First-principles data

DFT (PBEsol) run on (0001)-oriented 4H-germanium surface, d_slab = 19.7 Å, hydrogen termination finished: valence band maximum below the vacuum level = 4.19 eV
DFT-LDA run on TaSiAs in P4/nmm finished: electronic DOS in a window of about ±0.4 eV centered on the Fermi energy = 0.241 states/eV per atom
MACE-MPA-0 (machine-learned potential) run on In₂CS in R3m, #160 (remark: without LO-TO splitting) finished: highest phonon wavenumber at q = 0 (without LO–TO splitting) = 444 cm⁻¹
PET-OMat-S (machine-learned potential) run on Mn₃Fe₂Pt₃Ni₄ in Pm, #6 (remark: not the ground state) finished: transverse sound velocity vt of the polycrystalline aggregate = 2.938 km s⁻¹, ΘD (elastic) = 421.0 K